{"formula": "tetragonal Ru2Al3", "sg": "No. 139", "case": "free-standing (101) nanofilm (thickness 1.86 nm), 31 atomic planes, both surfaces truncated at the Al plane 0.58 Å above the next Al plane, current in the [010] direction at 300 K, site-projected within atomic spheres", "xc": "r2SCAN", "layer-resolved ballistic conductance fraction (layer 13 from the top, Ru plane) [%]": 5.5, "layer-resolved ballistic conductance fraction (layer 14 from the top, Ru plane) [%]": 6.3, "layer-resolved ballistic conductance fraction (layer 15 from the top, Al plane) [%]": 0.7, "layer-resolved ballistic conductance fraction (layer 16 from the top, Al plane) [%]": 0.3}
{"formula": "surface reaction N2H4(ads) → NH2NH(ads) + H(ads) on Cp-covered Mo(321) (2.4 Cp nm⁻²)", "case": "A = 1.67 nm²", "xc": "harmonic transition-state theory on rev-vdW-DF2", "remark": "this method missed its lab check on clean surfaces' barriers; the layer has a lower arrangement that the search missed", "log10 of the forward rate coefficient in s⁻¹ at 200 °C": 10.4, "log10 of the forward rate coefficient in s⁻¹ at 300 °C": 10.8, "log10 of the forward rate coefficient in s⁻¹ at 400 °C": 11.2, "lg(k_rev/s⁻¹) at 300 °C, site-normalised, unit coverages": 2.1}
{"formula": "post-reaction complex for the gas-phase ligand metathesis SnCl2 + Ga(CH3)3 → Sn(CH3)Cl + Ga(CH3)2Cl", "case": "S = 0", "xc": "ωB97M-V//ωB97X-D3(BJ)", "remark": "not checked against measurements", "ΔH_298 with respect to the isolated reactants [kJ mol⁻¹]": -107.9}
{"formula": "β-Si3N4(0001) with 6.0 F and 6.0 NH per nm²", "case": "etch step (*N)2SiF2 + CF4(g) → (*N)SiF3 + *N(CF3) (CF4 breaking the Si-N back bond; once the site has reacted with 1 HF; the site also has a dative bond to *NH2), 1.50 nm² cell", "xc": "HSE06-D3(BJ)//r2SCAN+rVV10", "remark": "r2SCAN+rVV10 missed its lab check on barriers", "activation barrier relative to the adsorbed reactants [eV]": 3.74, "ETS (relative to separated reactants) [eV]": 3.60, "reverse barrier height [eV]": 3.17, "overall forward barrier (maximum energy rise between any two states in reaction order) [eV]": 3.74}
{"formula": "cubic diamond (carbon)", "case": "C interstitial next to substitutional Si, energetically preferred configuration in each charge state", "xc": "r2SCAN", "P_min (q = -2, EF at VBM), lowest principal value of the elastic dipole tensor Pij (P > 0 for expansion) [eV]": 28.2, "intermediate principal value of the elastic dipole tensor (positive = expansive) for charge state -2, Fermi level at the VBM [eV]": 39.3, "largest principal value of the elastic dipole tensor in charge state -2 with the Fermi level at the VBM (positive for lattice expansion) [eV]": 98.1}
{"formula": "a-SiO2 terminated by OH at an areal density of 4.1 nm⁻²", "case": "band of the symmetric Si-C stretch of CH3 bonded to Si (mixed with the motion of the slab's own bonds; symmetric Si-O stretch of O bonded to two Si; one mode per cell) at the reacting site after the step O-H* + SiMe3(NMe2) → O-SiMe2(NMe2)* + CH4, simulation cell of 1.5 nm²", "xc": "PBEsol", "remark": "such values missed their lab check in r2SCAN+rVV10; one small patch, and a learned potential made the glass; the product may have lower forms; less sure, as it couples to atoms that were held", "harmonic normal-mode frequency [cm^-1]": 705}
{"formula": "scandium- and tungsten-codoped HfO2, space group Pbcn (No. 60), cation-site fractions 6.25% Sc and 3.12% W", "case": "no applied stress, one SQS realization with cell contents Hf29Sc2WO64", "xc": "r2SCAN+rVV10", "average QTAIM atomic charge of Sc [e]": 2.15, "average QTAIM atomic charge of Hf [e]": 2.74, "average QTAIM atomic charge of W [e]": 3.18, "average QTAIM atomic charge of O [e]": -1.36}
{"formula": "amorphous InGaZnO4 with a low mass density of 4.75 g cm⁻³", "case": "Ga atom (neighbours O at 1.81, 1.84 and 1.92 Å; H at 1.63 Å; nearest metal Zn at 2.95 Å; 1.63 Å from the defect) at an O vacancy with one H 4.1 Å away (charge +1; as H on metal; the missing O was bonded to 2 Ga and 1 Zn; the metals nearest to the vacant site are Zn at 2.0 Å, Ga at 2.5 Å, Ga at 3.3 Å, In at 3.6 Å and In at 3.7 Å)", "xc": "HSE06 on r2SCAN geometries", "remark": "such values missed their lab check; a learned potential made the glass; includes a lasting rearrangement of the glass", "⁷¹Ga C_Q [MHz]": -20.4, "EFG tensor asymmetry": 0.80}
{"formula": "Al_Si at the coincidence-site-lattice interface between Si-terminated NiSi2(111) and Ti-terminated TiN(111)", "case": "one solute per 0.88 nm² of interface, lattice-matched at 7:12 surface cells with a 10.9° twist, mismatch strain of -2.8% and -2.8% taken up by TiN", "xc": "r2SCAN", "remark": "not checked against measurements; an idealized interface, with no sites tried inside the TiN; the conductor would break within itself first", "E_seg^FS, substitutional solute from bulk NiSi2 to the NiSi2 fracture surface (negative = bound) [eV]": 0.34}
{"formula": "an extra Ir atom in amorphous Sc2O3", "case": "charge +3, mean over cells' lowest sites", "xc": "r2SCAN", "remark": "this method missed its lab check; a learned potential made the glass", "nearest-neighbour distance from Ir [Å]": 1.93}
{"formula": "one adsorbed Mn atom on an Ir(110) substrate", "xc": "RPBE", "remark": "the same calculation in r2SCAN+rVV10 missed its lab check on metal adatoms", "adatom adsorption energy, E_ads = E(slab+atom) − E(slab) − E(atom) [eV]": -3.975}
{"formula": "amorphous InGaZnO_x (In/Ga/Zn molar ratio 1/4/1)", "case": "O atom (bonded to 2 In, 1 Ga and 1 Zn; 2.84 Å from the defect) at an O vacancy (charge 0; the missing O was bonded to 3 In and 1 Ga; nearest metals Ga at 1.6 Å, In at 1.8 Å, In at 2.6 Å, In at 2.7 Å and Ga at 3.2 Å)", "xc": "HSE06 on r2SCAN geometries", "remark": "such values missed their lab check; a learned potential made the glass", "¹⁷O C_Q [MHz]": 2.72}
{"formula": "reaction Ru(PhEt)(chd)* → Ru(PhEt)* + chd* on Ru(10-11)", "case": "PhEt: ethylbenzene, chd: 1,3-cyclohexadiene", "xc": "harmonic transition-state theory on RPBE//rev-vdW-DF2", "remark": "an adsorbed state has a lower form, perhaps behind a barrier; only an estimate, as no saddle converged", "log10 of the forward rate coefficient in s⁻¹ at 200 °C": -18.7, "log10 of the forward rate coefficient in s⁻¹ at 300 °C": -13.0, "log10 of the forward rate coefficient in s⁻¹ at 400 °C": -9.0}
{"formula": "amorphous gallium-zinc oxide (1:1 Ga:Zn)", "case": "O atom (of a hydroxyl; neighbours Ga at 1.86 Å (which has 4 O), Zn at 1.97 Å (4 O); H at 0.986 Å; 0.99 Å from the defect) at interstitial H (charge +1; as a hydroxyl; nearest metals Ga at 2.4 Å, Zn at 2.4 Å, Ga at 2.7 Å, Ga at 2.7 Å and Zn at 2.9 Å), 1 eV smearing, energy calibration from the experimental ZnO peak position", "xc": "r2SCAN with a full core hole", "remark": "such values missed their lab check; a learned potential made the glass; includes a lasting rearrangement of the glass", "onset energy of the oxygen K-edge NEXAFS spectrum at the 0.25 Mb level [eV]": 533.92, "O K-edge XAS centroid (528–548 eV) [eV]": 539.65, "X-ray energy at which the O K-edge absorption has its only peak [eV]": 537.9}
{"formula": "SiHCl3* dissociation to SiHCl2* + Cl* over Si-precovered, Si-terminated CoSi2(111) (16.1 adatoms/nm²)", "case": "A = 1.12 nm²", "xc": "rev-vdW-DF2", "remark": "not checked against measurements", "reaction energy with each species adsorbed separately [eV]": -0.84}
{"formula": "LiF(100) facet", "case": "ligand transfer F* + SiI4 → I* + SiFI3, which hands I to a top Li atom (originally bonded to 5 F), cell area 1.18 nm²", "xc": "HSE06-D3(BJ)//r2SCAN+rVV10", "remark": "r2SCAN+rVV10 missed its lab check on barriers; the product has a lower form", "overall barrier including desorption (largest rise from any state to a later one) [eV]": 2.04}
{"formula": "Sr-Hf co-doped wurtzite GaN with 4.17% Sr and 4.17% Hf on the cation sites", "case": "zero stress, single Ga44Sr2Hf2N48 SQS, lowest-energy unconstrained switching path found, 48 f.u. reversed", "xc": "r2SCAN+rVV10", "remark": "not checked against measurements", "switching barrier Eb [meV per formula unit]": 103.2}
{"formula": "reaction NiCp2* + O* → Ni(Cp)* + cyclo[CH(O)CHCHCHCH]* on Ni(111)", "xc": "rev-vdW-DF2", "remark": "this method missed its lab check; the program warned about an electronic state; the path may rise further; a lower path, on which other bonds change too, may exist; only an estimate, as no saddle converged", "activation energy relative to the separately adsorbed reactants [eV]": 0.30}
{"formula": "monoclinic AuAl", "sg": "No. 11", "case": "missing Al atom next to the C interstitial, V_Al on 2e, nearest neighbor of the site Au at 2.59 Å, monoclinic β = 92°", "xc": "PBEsol + defect scattering theory", "remark": "not checked against measurements; may depend on the cell's size; only metastable, as the same atoms are lower as a pair", "isotropic average of the dilute-limit defect resistivity per at.% [μΩ cm per at.%]": 38.9}
{"formula": "amorphous InGaZnO_x (In/Ga/Zn molar ratio 2/1/1)", "case": "O atom (neighbours In at 2.01 Å (which has 4 O), In at 2.11 Å (6 O), In at 2.13 Å (6 O)), melt-quench model no. 7, without defects, 1 eV smearing, energy calibration from the experimental ZnO peak position", "xc": "LAK with a full core hole on r2SCAN geometries", "remark": "such values missed their lab check; a learned potential made the glass", "onset energy of the oxygen K-edge NEXAFS spectrum at the 0.25 Mb level [eV]": 531.05, "O K-edge XAS centroid (528–548 eV) [eV]": 538.56, "O K-edge XANES peak energy (peak 1 of 4) [eV]": 532.7, "E_peak (O K-edge XAS, 2nd of 4 peaks) [eV]": 535.9, "oxygen K-edge NEXAFS peak position (3rd peak out of 4) [eV]": 537.7, "location of the 4th of 4 maxima in the O K-edge absorption cross-section [eV]": 545.2}
{"formula": "β-gallium oxide", "sg": "No. 12", "case": "missing O atom next to Ca on the Ga site, Ga site: 4-fold O coordination, mean distance 1.84 Å, O site: 3-fold Ga coordination, mean distance 1.91 Å, net moment 2 μB (q = +3) and 1 μB (q = +2)", "xc": "HSE06", "remark": "the carrier changes its orbital on the way; the host also self-traps holes; such barriers missed their lab check, and real ones can be far lower", "height of the crossing point above the initial-state minimum in the configuration coordinate diagram, hole capture at q = +2 [eV]": 0.18}
{"formula": "orthorhombic zirconium disilicide", "sg": "No. 63", "case": "Hf diffusion via vacancies, on Zr's site, paired with a Zr vacancy, axes c < a < b, rich limits from the pure elements or spontaneous vacancy formation, competing phases ignored", "xc": "r2SCAN", "remark": "this method missed its lab check; diffusion in real samples may be far faster", "activation energy of diffusion with equilibrium vacancies, Zr-rich [eV]": 8.41, "activation energy of diffusion with equilibrium vacancies, Si-rich [eV]": 6.83}
{"formula": "monoclinic zirconia", "case": "Hf on the Zr site next to C on the O site, charge -1, spin 1/2, on the O site with 4 Zr at a mean 2.21 Å, about C1 symmetry, nucleus: O with 4 Zr at 2.14 to 2.28 Å, 2.69 Å from the atom with the most spin", "xc": "r2SCAN on HSE06 geometries", "remark": "this charge is never the stable one", "e²qQ/h for ¹⁷O [MHz]": -0.78, "Voronoi spin population of the atom [electrons]": 0.025}
{"formula": "amorphous In-Zn oxide (In:Zn = 1:3)", "case": "Zn atom (neighbours O at 1.83, 1.86 and 1.97 Å; nearest metal Zn at 2.91 Å; 2.24 Å from the defect) at an O vacancy (charge +2; the missing O was bonded to 1 In and 3 Zn; nearest metals Zn at 2.2 Å, Zn at 2.4 Å, Zn at 2.4 Å, In at 2.6 Å and Zn at 3.1 Å)", "xc": "r2SCAN", "remark": "such values missed their lab check; a learned potential made the glass", "nuclear quadrupole coupling constant C_Q of ⁶⁷Zn [MHz]": 51.7, "EFG tensor asymmetry": 0.63}
{"formula": "conversion of H2O* + O* to 2 OH* on the Al-terminated Ni2Al3(10-11) slab", "xc": "rev-vdW-DF2", "O-H bond length in the transition state (breaking bond) [Å]": 1.03, "forming H-O bond distance at the TS [Å]": 1.60, "ν‡ (magnitude of the imaginary frequency, fixed slab) [cm^-1]": 32, "net Bader charge of the adsorbate at the transition state [e]": -1.79, "ZPVE correction to the forward barrier height [eV]": 0.01}
{"formula": "a shorted capacitor of wurtzite AlN (0001) between Ni(001) electrodes", "case": "8 cation planes thick, fcc Ni strained to fit the film, abrupt single-domain model", "xc": "PBEsol with a finer k-mesh on r2SCAN+rVV10 geometries", "remark": "the same calculation in r2SCAN+rVV10 missed its lab check; the electrode is strained by up to 5.8%; includes any change in the interface's bonding", "ΔΦB for electrons (P away from electrode − P toward electrode) [eV]": -0.11}
{"formula": "diamond cubic silicon", "sg": "No. 227", "case": "O interstitial next to substitutional Se, charge +1, spin 1/2, about Cs symmetry, nucleus: O with 2 Si at 1.60 to 1.64 Å, part of the defect, 3.86 Å from the atom with the most spin", "xc": "DD-PBE0 on HSE06 geometries", "remark": "probably depends on the cell's size", "isotropic hyperfine interaction with the oxygen-17 nucleus [MHz]": -0.31, "electron–nuclear dipolar coupling constant T for ¹⁷O (A∥ = A_iso + 2T) [MHz]": -1.02, "e²qQ/h for ¹⁷O [MHz]": -5.08, "Voronoi spin population of the atom [electrons]": 0.007}
{"formula": "VN", "sg": "P-6m2", "case": "interstitial Ga", "xc": "RPBE on r2SCAN geometries", "remark": "not checked against measurements", "E_sol(Ga) vs. bulk Ga [eV]": 10.44}
{"formula": "hexagonal zinc oxide", "sg": "No. 186", "case": "wurtzite phase, strained uniaxially along the (0001) normal, zero transverse strain", "xc": "r2SCAN", "ΔV/V0 at 15% tensile strain [%]": 15.0, "ΔV/V0 at 18% tensile strain [%]": 18.0}
{"formula": "amorphous indium-gallium oxide (1:2 In:Ga)", "case": "O atom (bonded to 1 In and 2 Ga; 2.84 Å from the defect) at interstitial H (charge -1; as H on metal; nearest metals In at 1.7 Å, In at 2.3 Å, Ga at 3.0 Å, In at 3.1 Å and Ga at 3.1 Å)", "xc": "r2SCAN", "remark": "not checked against measurements; a learned potential made the glass; usually not the lowest form at this charge; without the cell's charged background, about 0.2 eV higher per unit of positive charge; with the core hole its sign may differ", "O 1s XPS binding energy shift (initial-state approximation) referenced to the mean of all O sites in the defect-free film [eV]": -0.32, "defect-induced initial-state shift in the O 1s binding energy of the same atom [eV]": -0.23}
{"formula": "gas-phase protolysis Ti(N(CH3)2)2Cl2 + HCOOH → Ti(N(CH3)2)2(HCOO)Cl + HCl", "xc": "transition-state theory with Eckart tunneling on ωB97M-V//ωB97X-D3(BJ)", "remark": "this method missed its lab check on rates; a lower saddle may exist", "log10 of the per-collision reaction probability at 100 °C in the high-pressure limit": -6.8, "log10 of the per-collision reaction probability at 200 °C in the high-pressure limit": -6.6, "log10 of the per-collision reaction probability at 300 °C in the high-pressure limit": -6.5, "log10 of the per-collision reaction probability at 400 °C in the high-pressure limit": -6.4}
{"formula": "fluorinated monoclinic HfO2(001), with 7.6 bridging F per nm²", "case": "C atom (bonded to H and 2 C; one of 5 alike) of intact adsorbed aniline, coverage 0.95 per nm²", "xc": "HSE06 ΔSCF on r2SCAN+rVV10 geometries", "remark": "its lab check passed, but had no case like this; one of several forms of this termination; the surface is metastable, as it has a lower form", "C 1s core ionization energy (relative to the vacuum level of the surface with no adsorbate, calibrated using one experimental peak) [eV]": 290.22}